With r2SCAN+SOC, we obtain for the (010) MgY₃Ir₂RhZn₂ surface in Amm2, no. 38 (film 18.5 angstroms in thickness) a calculated E_g of 0.00 eV. With LDA, we obtain for the (100) surface of In3P2As in Pmn21 (4.2 Å film) a calculated E_g of 1.72 eV. With r2SCAN, we obtain for the molybdenum platinum silicide MoPt₂Si₃ in Pmc2₁, no. 26 a calculated E_g of 0.00 eV. Calculations on Mo₃SeS₃Te₂ in Cm, no. 8 with HSE06 yield a calculated E_g of 1.10 eV. Calculations on the (11-20) RbMgSbBr₆ surface in P312, no. 149 (film 7.1 angstroms in thickness) with PBEsol yield a calculated E_g of 2.91 eV. With r2SCAN+rVV10, we obtain for a (100)-oriented surface of scandium nickel carbide ScNiC₂ in P4/nmm, no. 129 (film 8.3 angstroms in thickness) a calculated E_g of 0.00 eV. Calculations on the hafnium zirconium carbide Hf₄ZrC₅ in I4/m, no. 87 with HSE06 yield a calculated E_g of 0.00 eV. Calculations on NbMoIr4Al2 in P4/mmm with PBEsol yield a calculated E_g of 0.00 eV. Calculations on a (010)-oriented surface of magnesium sesquicarbide (Mg₂C₃) in C2/m, no. 12 (film 11.6 angstroms in thickness) with HSE03 yield a calculated E_g of 2.28 eV. Calculations on a slab cut parallel to the (001) plane of Au₂SnBi intermetallic (~8 Å thick ({10-10} of the parent hexagonal lattice), outermost Bi replaced by Sb) with HSE06 yield a calculated E_g of 0.00 eV. With HSE06, we obtain for Ni3Si in Pm-3m a calculated E_g of 0.00 eV. In experiments on it, the band gap is 0 eV (metallic, no gap). With DD-RSH-CAM, we obtain for In₂Al₂GaP₃S₃ in Pmm2, no. 25 a calculated E_g of 2.44 eV.